1. ordered Ba₁.₅Sr₀.₅Cu₂O₃ [#1]: HSE06 hybrid DFT mixing energy relative to Ba₂Cu₂O₃ and Sr₂Cu₂O₃ in the C2/m structure 3.674 meV per atom